[RPBE on r2SCAN geometries] an extra Zn atom in amorphous Ru50Zr50, relaxed from the largest voids, mean over sites (remark: not checked against measurements; a learned potential made the glass): insertion energy relative to bulk Zn = -0.06 eV, insertion energy at the transition state of the easiest hop, with respect to bulk Zn = 0.71 eV
[DFT (PBEsol)] GeTe (R3m), polar rhombohedral structure, in tension along [2-1-10], other stresses relaxed (remark: past the first instability in r2SCAN): tensile Cauchy stress σ at a strain of 20% = 8.44 GPa